First-principles data

Na2TlGdO4 (Fmmm) was studied in r2SCAN meta-GGA, where its weight fraction released as O2 in the first step equals 3.4 %.
Within r2SCAN+rVV10, BaSr3SbI5 (P2/m) is found to have an average volume per atom of 45.2 Å3/atom.
Cu3PtO4 (P2/c) was studied in r2SCAN meta-GGA, where its average volume per atom equals 11.3 Å3/atom.
BaPdTeO5 (Imma) was studied in r2SCAN+rVV10, where its theoretical density equals 6.56 g cm⁻³, its ΔE vs. competing phases equals -12 meV/atom and its cohesive energy E_c equals 4.59 eV atom⁻¹.
TlSe-type InGaSe2 (I4/mcm) was studied in HSE06 hybrid DFT, where its calculated electronic band gap equals 0.22 eV.
Within r2SCAN meta-GGA, magnesium thioindate (P3m1) is found to have an E_f of -0.96 eV atom⁻¹.
Within DFT (PBE), LaBiSe3 (R3m) is found to have an average volume per atom of 33.5 Å3/atom.
Within r2SCAN+D4, PNH3F (P21/c) is found to have an average volume per atom of 10.8 Å3/atom.
Zr3Pt3Sb4 (I-43d) was studied in r2SCAN+rVV10, where its E_f equals -0.91 eV atom⁻¹.
Within r2SCAN meta-GGA, potassium hexafluoroprotactinate(V) (P-31c) is found to have an average volume per atom of 20.0 Å3/atom.
Within r2SCAN meta-GGA, Mn2VO4 (C2/m) is found to have a calculated electronic band gap of 0.17 eV.
Within DFT (PBE), CaC2-type barium dioxide is found to have an E_f of -1.88 eV atom⁻¹. Experimentally, BaO2 (I4/mmm) has a formation enthalpy of -642 kJ/mol (298 K).
Within an optimally tuned hybrid (PBE-based, with a spin-orbit correction), CdMoO3(SeO3) (P21) is found to have a calculated energy difference ΔE_g between the smallest direct and fundamental band gaps using the optimally tuned (OT) hybrid of 0.19 eV.
TlBa2NbO6 (Fm-3m) was studied in r2SCANh, where its calculated electronic band gap equals 3.62 eV.
Within r2SCAN meta-GGA, LiLuOF2 (P4/nmm) is found to have an E_f of -3.70 eV atom⁻¹.
Within r2SCAN meta-GGA, Sr2NiOsO6 (P21/c) is found to have a theoretical density of 7.16 g cm⁻³, a ΔE vs. competing phases of -34 meV/atom, a cohesive energy E_c of 5.42 eV atom⁻¹ and a DOS at the Fermi level of 0.47 per eV per atom.